compound & symmetry & system & measured & functional & remark & result \\
\hline
Ge6SSeTe4 & P3m1, no. 156 & - & - & r2SCAN+rVV10 & - & a-axis length 4.068 Å; lattice parameter c 21.18 Å \\
ScBiTe3 & R3m, no. 160 & sheet, 2 layers & - & HSE06+D3 & doubtful & VBM depth below vacuum 6.34 eV \\
TiTa & P4/nmm, no. 129 & - & - & HSE & - & theoretical bandgap 0.00 eV \\
yttrium orthoaluminate perovskite & - & - & formation enthalpy = -3.7589 eV/atom (perovskite, 298 K) & SCAN & doubtful: it includes the strain energy of another functional's geometry & formation energy -3.75 eV/atom \\